compound  symmetry  case  functional  remark  result
ScPdCu (100)  Cmcm, #63  6.4 Å film  DFT-HSE06  -  N(E) within ~0.2 eV of EF 0.401 states/eV per atom
platinum ditelluride  C2/m, #12  2D slab, 3 layers  DFT (LDA)  -  N(E) within ~0.2 eV of EF 0.266 states/eV per atom
CeNbO4  I41/a  (001) surface, 5.6 Å film  DFT-PBEsol  doubtful  N(E) within ~0.2 eV of EF 1.322 states/eV per atom
MnFe3Ni (110)  I4mm, #107  9.8 Å film  DFT-PBEsol  doubtful  N(E) within ~0.2 eV of EF 1.354 states/eV per atom; spin polarisation in the vicinity of the Fermi level -29.17 %; maximum site-projected spin moment 2.766 Bohr magnetons